{"formula": "BaMg(CO3)2", "sg": "R-3m", "case": "electrons", "xc": "HSE06 + spin-orbit coupling", "maximum power factor divided by relaxation time at 300 K [×10¹⁰ W/(m K² s)]": 6.7, "maximum power factor divided by relaxation time at 600 K [×10¹⁰ W/(m K² s)]": 20, "maximum power factor divided by relaxation time at 900 K [×10¹⁰ W/(m K² s)]": 37}
{"formula": "ordered CaTe0.8Se0.2", "sg": "Immm", "case": "valence-band holes", "xc": "HSE06 + spin-orbit coupling", "S (600 K, doping 1e+18 cm⁻³) [μV K⁻¹]": 515, "S (600 K, doping 1e+19 cm⁻³) [μV K⁻¹]": 323, "S (600 K, doping 1e+20 cm⁻³) [μV K⁻¹]": 157, "S (600 K, doping 1e+21 cm⁻³) [μV K⁻¹]": 42}
{"formula": "TlSmS2", "sg": "R-3m", "case": "electrons", "xc": "HSE06 hybrid DFT", "S (300 K, doping 1e+18 cm⁻³) [μV K⁻¹]": -640, "S (300 K, doping 1e+19 cm⁻³) [μV K⁻¹]": -442, "S (300 K, doping 1e+20 cm⁻³) [μV K⁻¹]": -249, "S (300 K, doping 1e+21 cm⁻³) [μV K⁻¹]": -83}
{"formula": "Cs3B6H12S4Br", "sg": "P6_3mc", "xc": "r2SCAN meta-GGA", "formation energy from the elements [eV atom⁻¹]": -0.60}
{"formula": "KSn2Cl5", "sg": "I4/mcm", "xc": "r2SCAN+rVV10", "theoretical smallest direct band-gap energy Eg,dir [eV]": 3.29, "theoretical electronic band gap Eg with SOC included [eV]": 3.10}
{"formula": "Bi4SnS7", "sg": "P-3m1", "xc": "r2SCAN+rVV10", "theoretical VBM–CBM gap [eV]": 0.79}
{"formula": "BaMg2Sb2", "sg": "P-3m1", "case": "Sb 3d5/2 core-level photoemission", "xc": "HSE06 hybrid DFT", "electron binding energy with the valence band edge Ev taken as zero [eV]": 524.10}
{"formula": "CaPb3", "sg": "Pm-3m", "case": "valence-band holes", "xc": "HSE06 + spin-orbit coupling", "S (300 K, doping 1e+18 cm⁻³) [μV K⁻¹]": -13, "S (300 K, doping 1e+19 cm⁻³) [μV K⁻¹]": -13, "S (300 K, doping 1e+20 cm⁻³) [μV K⁻¹]": -13, "S (300 K, doping 1e+21 cm⁻³) [μV K⁻¹]": 3}
{"formula": "Mn2SiO3(OH)2·H2O", "sg": "Pca2_1", "xc": "HSE06 hybrid DFT", "high-frequency dielectric constant": 2.84, "refr. index": 1.69, "linear birefringence": 0.023, "reflectivity below the band gap": 0.065, "electronic polarisability [Å³ per formula unit]": 11.0, "expt.": "refractive index = 1.69 (nchwaningite, at 589 nm, greatest principal value)"}
{"formula": "alpha-SnF2", "xc": "r2SCAN meta-GGA", "theoretical smallest direct band-gap energy Eg,dir [eV]": 3.40, "theoretical electronic band gap Eg with SOC included [eV]": 3.38}
{"formula": "Cu2GaAlTe4", "sg": "I-4", "xc": "r2SCAN+rVV10", "root-mean-square displacement of copper along the c axis at 298 K [Å]": 0.124, "rms displacement of Cu perpendicular to c at 298 K [Å]": 0.126, "root-mean-square displacement of gallium along the c axis at 298 K [Å]": 0.106, "rms displacement of Ga perpendicular to c at 298 K [Å]": 0.107, "root-mean-square displacement of aluminum along the c axis at 298 K [Å]": 0.104, "rms displacement of Al perpendicular to c at 298 K [Å]": 0.106}
{"formula": "Zn2GeSe4", "sg": "I-42m", "xc": "r2SCAN meta-GGA", "powder d_eff [pm/V]": 35.8, "maximum SHG coefficient d for parallel pump and harmonic polarizations [pm/V]": 48.9, "Miller coefficient [pm/V]": 0.193}